compound & space group & case & functional & remark & result \\
\hline
the reaction cyclo[CCCCHCH]* → CCHCHCC* on Al-terminated D023-ZrAl3(110) & - & - & harmonic transition-state theory on r2SCAN+rVV10//rev-vdW-DF2 & the same calculation in rev-vdW-DF2 missed its lab check on barriers & log10(k$_{1}$/s⁻¹), forward step, T = 200 °C 3.3; log10(k$_{1}$/s⁻¹), forward step, T = 300 °C 5.0; log10(k$_{1}$/s⁻¹), forward step, T = 400 °C 6.2; log10 k$_{r}$ (s⁻¹) for the reverse reaction at 300 °C 5.3 \\
β-Ga$_{2}$O$_{3}$(010), hydroxylated, terminal OH 5.8 nm⁻², bridging OH 5.8 nm⁻² & - & reaction O-H* + Ti(OiPr)4 → O-Ti(OiPr)3* + iPrOH (first ligand exchange), 1.37 nm² supercell & ωB97M-V//r2SCAN+rVV10 & r2SCAN+rVV10 missed its lab check on barriers; the path ends above the lowest product, and the step's own rise may be far lower & overall energy barrier including desorption (largest rise from any state to a later one) 1.48 eV \\
bare Ge(100), with buckled dimers (p(2×2)) & - & surface Ge atom (bonded to 3 Ge, and to Cl of the adsorbate; 0.5 Å below the adsorbate-free surface's top heavy atom) beside reacted PCl3 (split into Cl2P (on Ge) and Cl (on Ge)), coverage 0.78 per nm² & r2SCAN on r2SCAN+rVV10 geometries & other products may be lower & Q$_{Bader}$ of Ge (ground state) 0.43 e; final-state Bader charge of Ge, including the core-hole charge 0.18 e \\
monoclinic ZrO$_{2}$ & P2$_{1}$/c & Y$_{Zr}$ defect, charge 0, spin 1/2, about C1 symmetry, nucleus: Zr with 7 O at 2.05 to 2.25 Å, 2.17 Å from the atom with the most spin & HSE06 hybrid DFT & a lower, rearranged state exists; the isotropic part lacks core polarization & Zr-91 spin-dipolar hyperfine constant A$_{dip}$ (A∥ = A$_{iso}$ + 2A_dip) 0.59 MHz \\
low quartz (SiO$_{2}$) & - & Hf$_{Si}$–S$_{O}$ center, charge +1, spin 1/2, about C1 symmetry, nucleus: Hf with 5 O at 1.89 to 2.54 Å and 1 S at 2.74 Å, part of the defect, 2.74 Å from the atom with the most spin & r2SCAN on HSE06 geometries & the isotropic part lacks core polarization & isotropic hyperfine coupling constant of ¹⁷⁷Hf -17.8 MHz; dipolar ¹⁷⁷Hf hyperfine coupling constant T (A∥ = a$_{iso}$ + 2T) -0.41 MHz \\
SiO$_{2}$ film on (1$\bar{1}$00)-oriented 4H-SiC & - & Si atom (bonded to 3 O at 1.65 to 1.72 Å; 1.5 Å from the defect's centre; 5.5 Å into the amorphous SiO2 from the interface) at an O vacancy (charge 0; 4.6 Å into the amorphous SiO2 from the interface) in a stack & r2SCAN ΔSCF on HSE06 geometries & atoms' shifts narrowly missed their lab check; one small model of the interface; the frozen core made Si's shifts 12% too large in test molecules & E$_{B}$(Si 2p, with defect) − E$_{B}$(Si 2p, same atom without defect) -1.01 eV \\
a-InGaZnO$_{4}$ at a low density of 5.24 g/cm³ & - & In atom (neighbours O at 2.14, 2.15, 2.21, 2.21, 2.30 and 2.40 Å; nearest metal Ga at 3.14 Å; 4.56 Å from the defect) at an O vacancy holding one H (charge 0; as H on metal; the missing O was bonded to 2 Ga and 1 Zn; nearest metals Zn at 1.8 Å, Ga at 2.0 Å, Ga at 2.8 Å, Ga at 3.7 Å and Ga at 4.0 Å) & LAK on r2SCAN geometries & not checked against measurements; a learned potential made the glass; the isotropic part lacks core polarization; this form is never the stable one in HSE06 & A$_{iso}$(¹¹⁵In) 86.0 MHz; principal value of A(¹¹⁵In) with the smallest magnitude 83.0 MHz; second-strongest principal hyperfine coupling to the indium-115 nucleus 83.0 MHz; A$_{max}$(¹¹⁵In) (hyperfine principal value of largest magnitude) 91.0 MHz \\
the reaction Ir(acac)(CO)2* → Ir(CH3C(O)CC(CH3)O)(CO)2* + H* on Ir(211) precovered with 1.6 acac per nm² & - & 1.82 nm² cell, acac: acetylacetonate & r2SCAN+rVV10//rev-vdW-DF2 & the same calculation in rev-vdW-DF2 missed its lab check on clean surfaces' barriers; the layer has a lower arrangement that the search missed; the layer rearranges into a higher form than its reference, and a lower one may exist; the search may have missed a lower arrangement of the layer & apparent activation energy relative to the gas-phase reactant -3.65 eV; TS energy shift, covered minus clean surface, gas-referenced 0.35 eV \\
H-terminated Si(001)-(2×1) with rebonded SB steps & - & reaction SiH3(g) + H* → SiH4(g) (abstraction by a radical) at a surface Si atom that is rebonded to a step, 4.73 nm² supercell & HSE06-D3(BJ)//r2SCAN+rVV10 with a CCSD(T) cluster correction & r2SCAN+rVV10 missed its lab check on barriers; a barrierless path may exist & energy of the transition state above the separated reactants -0.04 eV; E$_{a}$,rev (from adsorbed products) 0.78 eV \\
amorphous In-Zn mixed oxide with a molar In-to-Zn ratio of 2:1 & - & O atom (bonded to 2 In and 2 Zn at 1.96 to 2.35 Å), defect-free quenched configuration #5 & LAK on r2SCAN geometries & such values missed their lab check; a learned potential made the glass & nuclear quadrupole coupling constant C_Q of ¹⁷O -2.45 MHz \\
BN & F-43m & O on N's site next to Si on B's site, charge +1, spin 1/2, about Cs symmetry, nucleus: B with 4 N at 1.53 to 1.57 Å, 2.51 Å from the atom with the most spin, mean of 2 alike & PBEsol on HSE06 geometries & this charge is never the stable one & ¹¹B isotropic HFCC 9.47 MHz; axial part b of the boron-11 hyperfine tensor (where A∥ = a + 2b) 0.79 MHz; C$_{Q}$(¹¹B) 0.47 MHz; atomic spin population (Voronoi partitioning) 0.018 electrons \\
hydroxylated rutile SnO2(110), with 4.7 terminal OH and 4.7 bridging OH per nm² & - & ordered monolayer of the silanetriol C10H7F17O3Si (O-H* + R-Si(OH)3 → O-Si(OH)2R* + H2O, R = 1H,1H,2H,2H-perfluorodecyl), 3.11 molecules per square nanometre, with 2 in the computational cell & rev-vdW-DF2 & sensitive to the slab's thickness; the silanes aren't cross-linked & number of gauche torsions along the tails, N$_{g}$ 0 per cell; avg. no. of bonds to substrate 1 per molecule; avg. bond length, adsorbate Si to substrate O 1.67 Å \\
free-standing (211) slab of antipolar orthorhombic (Pbca) HfO$_{2}$ with 5 cation layers & - & indexed in a 10.0 × 5.2 × 5.0 Å basis, double-sided HF adsorption, 3 per side per 89 Å² cell & r2SCAN on r2SCAN+rVV10 geometries & not checked against measurements & surface energy per unit area (mean of both faces, relative to the crystal and free HF at 0 K) 0.2 J/m2; formation energy relative to monoclinic P21/c bulk and gas-phase HF at 0 K 113.0 meV per cation; relative energy of the parent bulk polymorph, referenced to bulk monoclinic P21/c 44.1 meV per cation; E$_{ads}$ per HF on the clean slab (negative if exothermic) -2.103 eV \\
otherwise bare GaSb(110) & - & reaction PH3(g) + CH3* → PH2* + CH4(g) (exchange with a surface group; the molecule's H atom bonds to the surface group's C atom, and the rest of the molecule stays on the surface) at a surface Ga atom, with an H-terminated Sb neighbour, 1.58 nm² supercell & ωB97M-V//r2SCAN+rVV10 & not checked against measurements & activation barrier from the adsorbed state 1.50 eV; energy of the transition state above the separated reactants 0.65 eV; E$_{a}$,rev (from adsorbed products) 1.60 eV \\
Si(001)/SiO$_{2}$/Hf$_{0.5}$Zr$_{0.5}$O$_{2}$ stack & - & O atom (bonded to 2 Hf at 1.97 to 2.31 Å and 1 Zr at 2.16 Å; 3.5 Å from the defect's centre; 2.3 Å into the amorphous Hf0.5Zr0.5O2 from the SiO2/Hf0.5Zr0.5O2 interface nearest the channel's lower face) at interstitial H (charge -1; 4.4 Å into the amorphous Hf0.5Zr0.5O2 from the SiO2/Hf0.5Zr0.5O2 interface nearest the channel's lower face) in a stack & PBEsol ΔSCF on HSE06 geometries & atoms' shifts narrowly missed their lab check; one small model of the interface; includes a wider rearrangement of the stack; includes this model's interface dipole & ΔE$_{FS}$(O 1s) relative to the mean line in defect-free amorphous SiO$_{2}$ on the channel's upper face -1.43 eV \\
niobium diffusion along the Σ11 (113)[1$\bar{1}$0] symmetric tilt grain boundary in face-centered cubic rhodium & - & - & RPBE & the same calculation in r2SCAN missed its lab check & Nb_Rh–V_Rh pair migration barrier along [1$\bar{1}$0] 0.84 eV; Nb_Rh–V_Rh pair migration barrier along [33$\bar{2}$] 1.73 eV \\
MgO & - & Nb$_{Mg}$ defect, net magnetization 2 μB (q = +1), 3 μB (q = 0) & HSE06 hybrid DFT & such values missed their lab check & lattice relaxation energy in charge state +1, starting from the relaxed structure of charge state 0 1.23 eV; dimensionless Huang–Rhys coupling constant S for the defect relaxing in charge state +1 from its charge 0 geometry 15; effective vibrational quantum ħΩ at charge +1 along the generalized coordinate Q between charge states +1 and 0 78 meV; lattice relaxation energy in charge state 0, starting from the relaxed structure of charge state +1 1.26 eV; dimensionless Huang–Rhys coupling constant S for the defect relaxing in charge state 0 from its charge +1 geometry 16; effective vibrational quantum ħΩ at charge 0 along the generalized coordinate Q between charge states +1 and 0 77 meV \\
a-InGaZnO (In:Ga:Zn = 3:2:1) & - & O atom (bonded to 3 In and 1 Zn; to 2 In and 1 Zn without the defect; 2.63 Å from the defect) at interstitial H (charge -1; as H on metal; nearest metals Zn at 1.7 Å, Zn at 1.8 Å, Ga at 3.1 Å, Zn at 3.1 Å and Ga at 3.2 Å) & HSE06 on r2SCAN geometries & such values missed their lab check; a learned potential made the glass; usually not the lowest form at this charge & nuclear quadrupole coupling constant C_Q of ¹⁷O 2.09 MHz \\
amorphous In-Zn mixed oxide with a molar In-to-Zn ratio of 5:1 & - & Zn atom (bonded to 4 O at 1.92 to 2.19 Å), defect-free quenched configuration #4 & LAK on r2SCAN geometries & such values missed their lab check; a learned potential made the glass & C_Q (e²qQ/h) of ⁶⁷Zn 40.7 MHz \\
Mo3Si & Pm-3n & interstitial Sb & optB86b-vdW on r2SCAN geometries & not checked against measurements; it pushes an atom of Si off its site & dissolution energy of Sb, referenced to bulk Sb 7.43 eV \\
InP & - & Mg$_{In}$–V$_{P}$ center, charge +1, spin 1/2, about C3v symmetry, nucleus: Mg with 3 P at 2.46 Å, part of the defect, 4.65 Å from the atom with the most spin & HSE06 hybrid DFT & this charge is never the stable one; the isotropic part lacks core polarization & magnesium-25 hyperfine interaction along the principal axis of weakest coupling 0.44 MHz; principal value of A(²⁵Mg) with the second-largest magnitude 0.44 MHz; ²⁵Mg HFC principal component A$_{ii}$ (largest in magnitude) -0.45 MHz \\
InN(000$\bar{1}$) with adsorbed H & - & reaction Ga(C2H5)3(g) + H* → Ga(C2H5)2* + C2H6(g) (exchange with a surface group; the molecule's C atom bonds to the surface group's H atom, and the rest of the molecule stays on the surface) at a surface N atom, three-quarters of the surface atoms H-terminated, A = 1.30 nm² per cell & ωB97M-V//r2SCAN+rVV10 & not checked against measurements & activation barrier from the adsorbed state 1.69 eV; energy of the transition state above the separated reactants -0.41 eV; E$_{a}$,rev (from adsorbed products) 0.84 eV \\
gas-phase reaction Mo(MeCp)(CO)(NO) + C6H5OH → MoH(OC6H5)(MeCp)(CO)(NO) & - & second reactant: a molecular model of a phenolic hydroxyl; surface modeled: an oxidised carbon mask, or a resist & transition-state theory with Eckart tunneling on PW6B95-D3(BJ)//ωB97X-D3(BJ) & not checked against measurements; overstated, as the saddle lies below the reactants & common logarithm of the high-pressure limiting rate coefficient in cm³ molecule⁻¹ s⁻¹ at 100 °C -14.4; common logarithm of the high-pressure limiting rate coefficient in cm³ molecule⁻¹ s⁻¹ at 200 °C -14.8; common logarithm of the high-pressure limiting rate coefficient in cm³ molecule⁻¹ s⁻¹ at 300 °C -15.0; common logarithm of the high-pressure limiting rate coefficient in cm³ molecule⁻¹ s⁻¹ at 400 °C -15.2 \\
an O vacancy with 2 La in place of 2 Hf beside it near the interface of orthorhombic HfO2(100) on amorphous SiO2 & - & 0.3 Å into the orthorhombic HfO2 from interface 1 & HSE06 hybrid DFT & one site in one model; a hybrid's energy for a metal is a doubtful reference; not checked against measurements & passivation reaction energy (negative if exothermic) exchanging atoms with double hcp La and hcp Hf (Fermi level at mid-gap of orthorhombic HfO2) 1.04 eV \\
gaseous SiH(OEt)2 & - & name: diethoxohydridosilicon & G0W0@ωB97X-D3(BJ)//ωB97X-D3(BJ) & not checked against measurements & electron binding energy of occupied level 1, numbered downward from the highest with degenerate levels taken together 7.9 eV; electron binding energy of occupied level 2, numbered downward from the highest with degenerate levels taken together 10.8 eV; electron binding energy of occupied level 3, numbered downward from the highest with degenerate levels taken together 11.0 eV; electron binding energy of occupied level 4, numbered downward from the highest with degenerate levels taken together 11.4 eV; electron binding energy of occupied level 5, numbered downward from the highest with degenerate levels taken together 11.6 eV; electron binding energy of occupied level 6, numbered downward from the highest with degenerate levels taken together 11.8 eV \\
wurtzite GaN & P63mc & Cd on Ga's site next to a vacancy of Ga, net spin 2 μB at charge -2 and 1 μB at charge -3 & HISS & the pair isn't bound at some charges; from an extrapolated curve; such barriers missed their lab check, and real ones can be far lower & classical hole-capture energy barrier from the crossing of the configuration-coordinate curves, initial charge -3 1.48 eV \\
TiAlN2 & I41/amd & interstitial He, under 1 bar of He, if no compound forms & r2SCAN+rVV10 on rescaled r2SCAN geometries & not checked against measurements & common logarithm of the equilibrium He-to-host atom ratio in solid solution at 100 °C -77.8; common logarithm of the equilibrium He-to-host atom ratio in solid solution at 400 °C -46.0; common logarithm of the equilibrium He-to-host atom ratio in solid solution at 800 °C -31.3 \\
polar orthorhombic (Pca21) ZrO2 with Ba on 6.25% of the cation sites and Ta on 12.5% of the cation sites & - & stress-free, one quasi-random Zr26Ta4Ba2O64 cell & r2SCAN+rVV10 & not checked against measurements & orientationally averaged ε$_{∞}$ 5.13 \\
amorphous Ga-Zn mixed oxide with a molar Ga-to-Zn ratio of 1:1 & - & O atom (bonded to 1 Ga and 3 Zn; 3.15 Å from the defect) at an O vacancy with one H 2.8 Å away (charge -1; as H on metal; the missing O was bonded to 2 Ga and 1 Zn; the metals nearest to the vacant site are Ga at 1.5 Å, Zn at 1.9 Å, Ga at 2.1 Å, Zn at 3.3 Å and Ga at 3.4 Å) & LAK on r2SCAN geometries & such values missed their lab check; a learned potential made the glass; metals trap two of the electrons & nuclear quadrupole coupling constant C_Q of ¹⁷O -3.61 MHz \\
amorphous Ga-Zn oxide (Ga:Zn = 5:1) & - & 60 Ga atoms, defect-free, quenched sample 5 & r2SCAN with semicore states & such values missed their lab check; a learned potential made the glass & overall mean magnitude of the ⁷¹Ga NMR quadrupolar coupling C_Q 18.2 MHz; mean gallium-71 quadrupolar coupling magnitude C_Q for the 37 atoms with 4 oxygen nearest neighbours 18.4 MHz; mean gallium-71 quadrupolar coupling magnitude C_Q for the 22 atoms with 5 oxygen nearest neighbours 18.0 MHz \\
zincblende SiGe & - & Co$_{Si}$ defect, an ordered alloy, charge 0, spin 1/2, about C3v symmetry, nucleus: Ge with 1 Co at 2.35 Å and 3 Si at 2.40 Å, 2.35 Å from the atom with the most spin & PBEsol on HSE06 geometries & another electronic state than HSE06's; may be spin-contaminated & atomic spin population (Voronoi partitioning) 0.100 electrons \\
orthorhombic Hf0.5Zr0.5O2(100) on amorphous SiO2 & - & Hf atom (bonded to 6 O at 1.94 to 2.56 Å; 2.5 Å from the defect's centre; 1.3 Å into the orthorhombic Hf0.5Zr0.5O2 from the interface) at an O vacancy (charge 0; 3.0 Å into the orthorhombic Hf0.5Zr0.5O2 from the interface) in a stack & PBEsol ΔSCF on HSE06 geometries & atoms' shifts narrowly missed their lab check; one small model of the interface; the alloy is an ordered stand-in; the frozen core made Hf's shifts 21% too large in test molecules & chemical shift of the Hf 4f line relative to its mean in defect-free orthorhombic Hf$_{0.5}$Zr$_{0.5}$O$_{2}$ -0.68 eV; ΔE$_{IS}$(Hf 4f) relative to the mean line in defect-free o-Hf$_{0.5}$Zr$_{0.5}$O$_{2}$ -0.49 eV; total minus initial-state Hf 4f binding-energy shift, both referenced to the average inside orthorhombic Hf$_{0.5}$Zr$_{0.5}$O$_{2}$ without the defect -0.19 eV \\